First-principles data

HSE06 on r²SCAN geometries predicts that a Ga atom (bonded to 4 O at 1.82 to 1.91 Å) in amorphous InGaZnO4 (cooled at 270 K/ps) (defect-free, quenched sample 8) (remark: such values missed their lab check; a learned potential made the glass) has a quadrupole coupling C_Q of ⁷¹Ga of -21.0 MHz.